DFT results

crystal & case & theory & remark & average Hf-O bond length to the surface before the kick [angstrom] & Cl–Hf internuclear separation for the bond holding it to the surface before the recoil is applied [angstrom] & intra-group Hf-Cl bond length in the unkicked structure [angstrom] & net Bader charge on the group before the kick [e] & net Bader charge of the kicked hafnium atom prior to recoil [e] & average Bader charge on the bonded Hf neighbours prior to recoil [e] \\
\hline
amorphous HfO$_{2}$ after 0.8 per nm² O-to-2 Cl replacements on the bare surface & recoil ejection of HfCl from the surface, HfCl with its shared ligands kicked outward normal to the surface, its Hf bonded to 5 surface O atoms and its Cl atoms making 1 bonds to surface Hf, Hf 1.50 Å under the uppermost atom, 1.19 nm², 0 K & r2SCAN & a learned potential made the glass & 2.10 & 2.64 & 2.56 & 1.87 & 2.55 & 2.63 \\